Simulation summary

Q: What does HISS give for a pair made of Sc on the Hf site and an O monovacancy in baddeleyite-type hafnium(IV) oxide (at the O site with 3 Hf neighbors (average distance 2.08 Å), spin moment 1 μB in the +2 charge state and 0 μB in the +1 charge state) (remark: such values missed their lab check)?
A: The vertical emission energy for radiative capture of an electron by the defect in charge state +2 is 4.22 eV.

Task: estimate the r²SCAN result for an aluminum–nitrogen divacancy in wurtzite aluminium nitride (space group P6$_{3}$mc) (M$_{tot}$ = 0 μ_B at q = +2, M$_{tot}$ = 1 μ_B at q = +1) (remark: the spin is unsure; may be a broken-symmetry spin state; such energies were too low in their lab check).
Answer: vertical emission energy for radiative capture of an electron by the defect in charge state +2 3.70 eV, vertical photoionization energy for electron emission from charge state +1 4.74 eV, vertical emission energy for recombination of a valence band hole with the defect in charge state +1 0.16 eV and vertical photoionization energy for hole emission from charge state +2 1.21 eV

Task: estimate the HSE06 result for interstitial N in HfZrO4 (space group Pc) (net spin 0 μB at charge +3 and 1 μB at charge +2, in a metastable form at charge +3) (remark: such energies were too low in their lab check).
Answer: vertical emission energy for radiative capture of an electron by the defect in charge state +3 3.06 eV

Q: What does DD-r2SCAN give for P on Si's site next to a vacancy of C in 4H-SiC (space group P63mc) (on the quasi-cubic site of C and the quasi-cubic site of Si, net spin 1 μB at charge +2 and 0 μB at charge +1, in a metastable form at charge +1) (remark: such values missed their lab check)?
A: The vertical emission energy for radiative capture of an electron by the defect in charge state +2 is 1.88 eV, the vertical photoionization energy for electron emission from charge state +1 is 2.80 eV, the vertical emission energy for recombination of a valence band hole with the defect in charge state +1 is 0.70 eV and the vertical photoionization energy for hole emission from charge state +2 is 1.62 eV.

Task: estimate the HSE06 result for Br on O's site in β-Ga2O3 (space group C2/m) (on the O site with 3 Ga neighbours at a mean 1.91 Å, net spin 0 μB at charge +3 and 1 μB at charge +2) (remark: one charge is never the lowest (negative U); such energies were too low in their lab check).
Answer: vertical emission energy for radiative capture of an electron by the defect in charge state +3 0.97 eV